| Compound | Space group | Case | Theory | Remark | Result |
|---|---|---|---|---|---|
| tetragonal LaSi2 | I41/amd | O_i | PBEsol + defect scattering theory | not checked against measurements | Tr(Δρ0)/(3c) (c → 0) 13.1 μΩ cm per at.% |
| an isolated pair of neutral Mg and Re atoms | - | lowest electronic state found, relative to the separate atoms | scalar-relativistic ωB97M-V | not checked against measurements; lacks spin-orbit coupling, which matters here | two-body interaction energy at 0.9 Å separation 168.4 eV; two-body interaction energy at 1 Å separation 109.9 eV; two-body interaction energy at 1.1 Å separation 72.11 eV; two-body interaction energy at 1.2 Å separation 47.35 eV; two-body interaction energy at 1.3 Å separation 31.80 eV; two-body interaction energy at 1.4 Å separation 21.97 eV |
| CH3NC(CH3)NCH2/Co(0001) | - | - | optB88-vdW//rev-vdW-DF2 | the same calculation in rev-vdW-DF2 missed its lab check | ΔE_ads (negative for stable adsorption) -2.50 eV; E_form (ref. CH4(g), NH3(g), H2(g)) 3.53 eV |
| orthorhombic Si2N2O | Cmc21 | ruthenium diffusing interstitially, path: the lowest for long-range travel along one line, charge +1 | PBEsol | a rival form or path lies close; not checked against measurements | pressure derivative of the migration barrier, dE_m/dP 7.3 Å³ |
| single W adatom on Mo(110) with 0.25 ML Si substituted into the top layer | - | - | r2SCAN+rVV10 | the added element's arrangement is assumed | nearest Si neighbor distance at the minimum-energy binding site 2.40 Å; vertical distance above the outermost atom of the clean surface, at the minimum-energy site 1.42 Å; net atomic charge from Bader analysis at the most stable site -0.31 e; magnitude of the adatom's Hirshfeld magnetic moment (spin only) at the lowest-energy site 0.00 μB |
| acid dissociation [MoO2(H2PO4)(OH)(H2O)2] ⇌ [MoO2(HPO4)(OH)(H2O)2]⁻ + H⁺ in water | - | ligand, in any protonation state: phosphate | PBE0-D3(BJ)/SMD//B3LYP-D4 with 12 explicit outer waters | the same calculation in ωB97M-V/SMD missed its lab check; the method's mean absolute error on like measurements is 2.2 log units | −log Ka at 25 °C -0.6 |
| adsorbed SiBrN(CH3)2 on Si-terminated TaSi2(10-12) | - | - | optB88-vdW//rev-vdW-DF2 | the same calculation in rev-vdW-DF2 missed its lab check | formation energy referenced to gas-phase CH4, NH3, SiH4, HBr and H2 -0.76 eV |
| cleavage of the Si–N bond by aqueous OH⁻ in the Si(NH2)3-NHBH2 cluster model of SiBN | - | 3 additional explicit water molecules, 1 M etchant, associative mechanism | ωB97M-V/SMD//B3LYP-D4 | this method missed its lab check; ωB97M-V's Si-N barriers are far below those from measured etch rates | ΔG‡(25 °C, largest rise from reactants or any earlier minimum) 68.2 kJ/mol; lg(k/s⁻¹) per bond from Eyring theory at 25 °C and c(etchant) = 1 mol/L 0.8; log10 of the bimolecular Eyring rate constant per bond (L mol⁻¹ s⁻¹, 25 °C, dilute limit) 0.8 |
| amorphous InGaZnO4 (cooled at 270 K/ps) | - | In atom (bonded to 4 O and 1 H; to 5 O without the defect; 2.19 Å from the defect) at an O vacancy holding two H (charge +2; as one H on metal and a hydroxyl; the missing O was bonded to 2 In, 1 Ga and 1 Zn; nearest metals Ga at 1.7 Å, Zn at 2.2 Å, In at 2.3 Å, In at 2.3 Å and In at 3.7 Å) | r2SCAN | such values missed their lab check, which had only other elements; a learned potential made the glass; the sign means little, as η is near 1 | ¹¹⁵In quadrupolar coupling constant C_Q -100 MHz; quadrupole asymmetry parameter η 0.97 |
| fluorinated MgO(111), with 13.1 bridging F per nm² | - | surface F atom (bonded to 3 Mg; level with the surface's top heavy atom; one of 12 alike) | PBEsol ΔSCF on r2SCAN+rVV10 geometries | its lab check passed, but had no case like this | vacuum-referenced F 1s core-level binding energy calibrated against one experimental peak 692.08 eV |
| O at the Σ7 (111) twist grain boundary in fcc Cu | - | interstitial impurity, 2.58 impurity atoms per nm² | r2SCAN + Landauer transport | this method missed its lab check on pure metals' clean boundaries; the solute changed the boundary's structure; may not be converged | added area-specific resistance vs. the undoped boundary 0.315 fΩ m²; area-specific resistance 0.419 fΩ m²; mean electron reflection probability 31.8 %; ballistic Landauer conductance per unit area 0.7602 ×10¹⁵ S/m² |
| polar orthorhombic (Pca21) ZrO2 with Ca on 3.12% of the cation sites, compensating vacancies on 1.56% of the O sites and uncompensated vacancies on 1.56% of the O sites | - | stress-free, one quasi-random Zr31CaO62 cell, single domain, axis 1 the long one and 3 along the polarization as counted from fluorite | r2SCAN+rVV10 | not checked against measurements | C11 358 GPa; C22 365 GPa; C33 360 GPa; C23 123 GPa; C13 114 GPa; C12 145 GPa |
| ferroelectric t-BaTiO3(001) (P4mm) between (001)-oriented platinum plates with no voltage across them | - | 17 cation planes thick, ending in BaO, fcc Pt strained to fit the film, abrupt single-domain model | LDA on r2SCAN+rVV10 geometries | the same calculation in r2SCAN+rVV10 missed its lab check; includes any change in the interface's bonding | switching-induced shift of the electron injection barrier (P away from minus toward the electrode) -0.36 eV |
| 4H-SiC | P63mc | vacancy of Si next to interstitial O, 4H polytype, charge +1, spin 1/2, on the hexagonal site of Si, about Cs symmetry, nucleus: Si with 4 C at 1.84 to 1.89 Å, 1.84 Å from the atom with the most spin, mean of 3 alike | PBEsol on HSE06 geometries | a lower, rearranged state exists | spin density integrated over the atom's Voronoi cell 0.014 electrons |
| an extra La atom in amorphous InGaZnO4 | - | charge +3, Fermi level at mid-gap, mean over cells' lowest sites | HSE06 on r2SCAN geometries | not checked against measurements; a learned potential made the glass | incorporation energy relative to an isolated La atom -12.55 eV |
| amorphous 1:2:1 indium-gallium-zinc oxide | - | O atom (bonded to 3 Ga; 2.90 Å from the defect) at an O vacancy (charge +2; the missing O was bonded to 2 Ga and 1 Zn; nearest metals Zn at 2.1 Å, Ga at 2.7 Å, Ga at 2.9 Å, Ga at 3.3 Å and Ga at 3.3 Å) | r2SCAN | not checked against measurements; a learned potential made the glass; includes a lasting rearrangement of the glass; without the cell's charged background, about 0.2 eV higher per unit of positive charge; with the core hole its sign may differ | O 1s BE shift (initial state only) vs. mean O BE of the defect-free film 0.20 eV; initial-state O 1s core-level binding energy shift relative to the same atom in the defect-free structure -0.07 eV |
| Si-I | - | Li_Si | HSE06 | a charge may not be stable | lowest value of q among the stable charge states -2 e |
| a-Ga-Zn-O (cation ratio Ga:Zn = 1:2) | - | Zn atom (bonded to 4 O; 3.89 Å from the defect) at an O vacancy (charge 0; the missing O was bonded to 2 Ga and 1 Zn; nearest metals Ga at 1.5 Å, Ga at 1.6 Å, Zn at 2.0 Å, Zn at 2.7 Å and Zn at 3.6 Å) | HSE06 on r2SCAN geometries | such values missed their lab check; a learned potential made the glass | zinc-67 quadrupolar coupling C_Q 12.4 MHz |
| zinc-blende InP | F-43m | P_In, charge 0, atom: In with 4 P at 2.52 to 2.58 Å, 4.1 Å from the defect | r2SCAN | - | In Bader charge q (ground state) 0.80 e; change in In Bader charge relative to the perfect crystal -0.02 e |
| a-HfO2 (6.7 OH/nm²) | - | bis(cyclopentadienyl)dimethylhafnium adsorbed on a full inhibitor layer of (dimethylamino)trimethylsilane (bound by SiMe3(NMe2) + H* → SiC3H9* + C2H7N; 2.5 per nm²), 1.19 nm² periodic slab model | transition-state theory on r2SCAN+rVV10 | not checked against measurements; one patch of a glass that a learned potential made; with estimated vibrations | Arrhenius Ea for molecular desorption at 250 °C 0.65 eV; log10 of the attempt frequency for molecular desorption in s⁻¹ at 250 °C 17.8; common logarithm of k_des in s⁻¹ for the molecularly adsorbed species leaving intact at 150 °C 10.1; common logarithm of k_des in s⁻¹ for the molecularly adsorbed species leaving intact at 250 °C 11.6; common logarithm of k_des in s⁻¹ for the molecularly adsorbed species leaving intact at 350 °C 12.5 |
| monoclinic P21/c ZrO2 co-doped with Si (6.25%) and Sn (6.25%) on the cation sublattice | - | fully relaxed, single Zr28Si2Sn2O64 SQS | PBEsol | a more distorted form of the stress-free monoclinic phase is lower | one third of the trace of the static dielectric tensor at fixed strain 19.7; smallest principal component of the clamped static dielectric tensor 16.6; ε2^S (static, ε1^S ≤ ε2^S ≤ ε3^S, principal values) 19.8; largest eigenvalue of the static dielectric tensor at fixed strain 22.6 |
| amorphous-state AlF3 | - | reaction Al(hfac)* + 2 F* → Al vacancy + AlF2(hfac)(g) at a top Al atom (originally bonded to 5 F), in-plane supercell area: 1.39 nm2 | RPBE//r2SCAN+rVV10 | not checked against measurements; one site of one small amorphous model | desorption energy of the volatile etch product 1.50 eV |
| amorphous 4:1:1 indium-gallium-zinc oxide | - | O atom (of those within 4 Å) whose 1s level changes most at an O vacancy holding two H (charge 0) | HSE06 on r2SCAN geometries | such values missed their lab check; a learned potential made the glass; some sites include a lasting rearrangement of the glass | mean magnitude of the ¹⁷O quadrupolar coupling constant C_Q over 4 sites 3.98 MHz; ¹⁷O C_Q magnitude (min of 4 sites) 2.90 MHz; maximum magnitude of the ¹⁷O quadrupolar coupling constant C_Q over 4 sites 4.74 MHz; 1σ scatter of absolute ¹⁷O C_Q values over 4 sites 0.86 MHz |
| amorphous 1:3:6 indium-gallium-zinc oxide | - | O atom (neighbours Ga at 1.84 Å (which has 4 O), Ga at 1.84 Å (4 O), Zn at 1.96 Å (3 O); 3.66 Å from the defect) at an O vacancy holding one H (charge 0; as H on metal; the missing O was bonded to 4 Zn; nearest metals Zn at 2.0 Å, Zn at 2.0 Å, Zn at 2.0 Å, Zn at 2.2 Å and Zn at 3.2 Å) | LAK on r2SCAN geometries | not checked against measurements; a learned potential made the glass; it may ionize in a larger cell; this form is never the stable one in HSE06 | ¹⁷O Fermi contact term -49.0 MHz; principal ¹⁷O hyperfine coupling constant of smallest magnitude -42.3 MHz; ¹⁷O HFC tensor principal value of intermediate magnitude -42.3 MHz; ¹⁷O hyperfine tensor eigenvalue of greatest magnitude -62.4 MHz |
| SiH3Cl* → SiH2Cl* + H* on Co/Si-terminated CoSi2(110) | - | - | optB88-vdW//rev-vdW-DF2 | not checked against measurements | ΔE_rxn (species adsorbed separately) -0.77 eV |
| clean silicon (001) surface with a 2×1 reconstruction | - | reaction C2H4(g) → C2H4* (addition to dangling bonds; one C atom bonds to each site) at the two atoms of one dimer (bare Ge and bare Ge), 2.36 nm² simulation cell | r2SCAN+rVV10 | - | r(C-Ge) of the shorter of the two newly formed bonds in the final state 2.02 Å; length of the longer of the two newly formed C–Ge bonds in the product 2.03 Å |
| gas-phase DEA channel B(AsH3) + e⁻ → B⁻ + AsH3 | - | - | ωB97M-V//ωB97X-D3(BJ) | not checked against measurements | thermochemical reaction threshold ΔE(0 K) -0.14 eV |
| wurtzite-structure AlN containing 4.17 at.% magnesium and 4.17 at.% zirconium relative to total cations | - | fully relaxed, single Al44Mg2Zr2N48 SQS, single domain | r2SCAN+rVV10 | this method missed its lab check | piezo coefficient d33 6.8 pm/V; piezo coefficient d31 -2.7 pm/V; piezo coefficient d15 -2.8 pm/V; piezoelectric strain coefficient d33,f of a laterally clamped film, along c 5.04 pm/V |
| wurtzite AlN with Be on 4.17% of the cation sites and Ge on 4.17% of the cation sites | - | stress-free, one quasi-random Al44Be2Ge2N48 cell | r2SCAN+rVV10 | - | Al effective coordination number 4.0; average length of bonds to Al 1.886 Å; Be effective coordination number 4.0; average length of bonds to Be 1.825 Å; Ge effective coordination number 4.0; average length of bonds to Ge 1.871 Å |
| surface reaction cyclo[C(CH2CH3)(SiCl)CHCHCHCH](ads) → cyclo[C(CH2CH3)(Si)CHCHCHCH](ads) + Cl(ads) on IrSi(011) (Si termination, b < a < c setting) | - | - | optB88-vdW//rev-vdW-DF2 | the same calculation in rev-vdW-DF2 missed its lab check; the saddle has no imaginary mode on a rigid slab | ETS − EIS, with the adsorbed reactant as initial state 0.20 eV |
| single Ir atom on free-standing monolayer 1H-WSe2 with a single W vacancy | - | - | RPBE on r2SCAN+rVV10 geometries | the same calculation in r2SCAN+rVV10 missed its lab check | E_ads at the most favorable site, referenced to the isolated atom, positive for binding 8.46 eV; transition-state energy for penetration relative to the free atom -4.29 eV; energy at the global minimum site vs. adatom on the pristine sheet -6.62 eV; relative energy of the pass-through transition state (zero: adatom on pristine sheet) -2.44 eV |
| ZrCp(NMe2)3 adsorbed on Ir(111), with a quarter layer of O in fcc hollows (2×2) | - | associative (non-dissociative) adsorption at 0.98 nm⁻² | r2SCAN+rVV10 | not checked against measurements | binding energy to the surface (negative if bound) -2.47 eV |